Calculated properties

Formula & Symmetry & Case & Method & Remark & log₁₀ of the permeability Φ (atoms m⁻¹ s⁻¹) at 100 °C & log₁₀ of the permeability Φ (atoms m⁻¹ s⁻¹) at 400 °C & log₁₀ of the permeability Φ (atoms m⁻¹ s⁻¹) at 800 °C \\
\hline
hexagonal pentatitanium trisilicide & P63/mcm, no. 193 & interstitial S (S_i) diffusion, along the fastest direction [001], p(S2) = 1 bar, assuming a dilute solution and no compound formation & r2SCAN+rVV10 + harmonic transition-state theory on rescaled r2SCAN geometries and vibrations & not checked against measurements; a lower path may have been missed; beyond the dilute limit, so only a formal value & 23.4 & 20.3 & 19.0 \\